{"formula": "intermetallic La3Ru2Cu4", "sg": "C2/m", "xc": "DFT (r2SCAN)", "colour CIELAB (L*)": 81, "colour CIELAB (a*)": 1, "colour CIELAB (b*)": 1, "colour CIELAB (C*)": 2}
{"formula": "HfZrPd2", "sg": "P4/mmm", "xc": "DFT (r2SCAN)", "colour CIELAB (L*)": 84, "colour CIELAB (a*)": -7, "colour CIELAB (b*)": 44, "colour CIELAB (C*)": 44}